First-principles data

DFT-r2SCAN run on MgReN3 (space group Cmme, No. 67) finished: E_form = -0.4 eV atom⁻¹
DFT-r2SCAN run on ScFe4Ga8 (space group I4/mmm, No. 139) finished: E_form = -0.2 eV atom⁻¹
r²SCAN+U run on Ti3SiO8 (space group C2/c, No. 15) finished: E_form = -3.2 eV atom⁻¹
DFT-r2SCAN run on AlB (space group R-3m, No. 166) finished: E_form = 0.2 eV atom⁻¹